Computed values

RbF (P6₃/mmc) was studied in DFT (PBE), where its magnetic moment equals 0.00 μB per atom.